DFT results

[PBE0] Ca2Ga6O11 (Pnnm): theoretical minimum direct energy gap = 5.24 eV, theoretical band gap with SOC = 5.24 eV, theoretical density = 4.78 g/cm^3, energy relative to competing phases = 46 meV per atom
[hybrid DFT (HSE06)] Cd2ZnO3 (Imm2): N_v*K* for holes (HSE06) = 1.6, HSE06 hole effective mass along the lightest direction = 1.37 m0, largest principal hole effective mass (HSE06) = 2.08 m0, minimum same-k energy spacing between the topmost valence band and the next near the valence band maximum in HSE06 = 0.01 eV, assured N_v*K* for holes (HSE06) = 1.6, assured DOS mass m_d* for holes from HSE06 = 2.25 m0
[Boltzmann equation in r2SCAN] Dy2HfS5 (Pnma): off-diagonal fraction κ_OD/κ_L at room temperature (BTE, r2SCAN) = 8.34 %, κ_L,max/κ_L,min at room temperature (r2SCAN, BTE) = 1.36, smallest eigenvalue of the κ_L tensor at room temperature (r2SCAN-BTE) = 2.61 W/m·K, mean relative phonon linewidth at room temperature (BTE, r2SCAN) = 1.88 %, r2SCAN direction-averaged lattice thermal conductivity κ_L at room temperature = 3.19 W/m·K
[hybrid DFT (HSE06)] Mg2Si (Fm-3m): magnetic moment = 0.00 Bohr magnetons per atom
[r2SCAN+D4] GaTe (R3m): magnetic moment = 0.00 Bohr magnetons per atom
[r2SCAN+U] Li3CuO3 (P4_2/mnm): magnetic moment = 0.00 Bohr magnetons per atom
[DFT (r2SCAN)] Th3AsN3(11-23) surface (R-3): specific surface energy = 0.80 J/m^2
[isotropic Eliashberg theory in r2SCAN] Y4ZrN5 (I4/m): T_c obtained from the isotropic Eliashberg equations with the r²SCAN functional = 0.2 K
[DFT (r2SCAN)] Ti4CuN2(130) surface (Cmcm): work function φ = 3.85 eV
[DFT (PBEsol)] MoNi8 (I4/mmm): magnetic moment = 0.00 Bohr magnetons per atom
[Meep, on r2SCAN with the gap of HSE06] Tl6Si2O7 (P-3): zone efficiency of a planar lens at 365 nm = 62.7 %
[r2SCAN+U] Ca2TaMoO6 (P2_1/m) (remark: without scattering by spins): BTE-calculated LTC along the a axis at room temperature using r2SCAN+U = 5.29 W/m·K, r2SCAN+U phonon thermal conductivity in the b direction at room temperature from the Boltzmann transport equation = 5.60 W/m·K, lattice thermal conductivity along the c axis at room temperature (BTE, r2SCAN+U) = 5.26 W/m·K, maximum directional κ_L at room temperature from the r2SCAN+U phonon Boltzmann transport equation = 5.60 W/m·K, directionally averaged isotopically pure lattice thermal conductivity κ_lat at room temperature from the Boltzmann transport equation with r²SCAN+U = 5.41 W/m·K